Calculated properties

Task: estimate the DD-RSH-CAM result for the F vacancy (V_F) in Ba2InO3F (P4/nmm, no. 129) (remark: further charges may be stable).
Answer: donor level (0/+) above E_v 3.64 eV, donor level (0/+) below E_c 1.46 eV, acceptor level (-/0) above E_v 4.30 eV and acceptor level (-/0) below E_c 0.81 eV

Task: estimate the r2SCAN result for the Sc–C complex (Sc_Zr–C_O) in monoclinic ZrO2 (remark: C_O–Sc_Zr(+3) has rearranged away from the named sites).
Answer: transition level (3+/5+) above E_v 1.70 eV and transition level (+/3+) above E_v 2.33 eV

Task: estimate the HSE06 result for the Y–Ta complex (Y_Hf–Ta_Hf) in o-HfO2 (Pca2_1, no. 29).
Answer: donor level (0/+) above E_v 0.44 eV, donor level (0/+) below E_c 5.65 eV, acceptor level (-/0) above E_v 4.81 eV and acceptor level (-/0) below E_c 1.28 eV

Task: estimate the r2SCAN with HSE06 band edges result for a substitutional N impurity at the O site (N_O) in aragonite CaCO3 (Wyckoff position 8d at (0.09, 0.03, 0.82)) (remark: further charges may be stable).
Answer: acceptor level (-/0) above E_v 2.76 eV and acceptor level (-/0) below E_c 3.45 eV

Q: What does r2SCAN+rVV10 with HSE06 band edges give for Te on the Hg site (Te_Hg) in HgCd3Te4 (P-4m2, no. 115) (remark: further charges may be stable)?
A: The double donor level (+/2+) above E_v is 0.14 eV, the double donor level (+/2+) below E_c is 0.97 eV, the donor level (0/+) above E_v is 0.34 eV, the donor level (0/+) below E_c is 0.77 eV, the transition level (2-/0) above E_v is 0.85 eV and the transition level (2-/0) below E_c is 0.26 eV.

Task: estimate the DD-RSH-CAM result for a substitutional C impurity at the O site (C_O) in monoclinic Y2O3 (2a (0, 0, 0)).
Answer: transition level (3+/4+) above E_v 3.21 eV, transition level (3+/4+) below E_c 3.72 eV, acceptor level (-/0) above E_v 3.87 eV, acceptor level (-/0) below E_c 3.06 eV, double acceptor level (2-/-) above E_v 4.52 eV and double acceptor level (2-/-) below E_c 2.40 eV

Task: estimate the r2SCAN result for the Se–As complex (Se_Si–As_Si) in diamond cubic Si (remark: at or just beyond a band edge in HSE06).
Answer: double donor level (+/2+) above E_v -0.21 eV

Q: What does HSE06 give for the Zn vacancy (V_Zn) in HgZnSe2 (Pna2_1, no. 33)?
A: The transition level (0/2+) above E_v is 0.29 eV, the transition level (0/2+) below E_c is 0.78 eV, the transition level (2-/0) above E_v is 0.62 eV and the transition level (2-/0) below E_c is 0.45 eV.